r²SCAN+D4 gives CdHg5O6 [P-1] (remark: doubtful: it includes the strain energy of another functional's geometry) an energy of mixing from HgO and CdO in the C2/c structure of 17.92 meV/atom.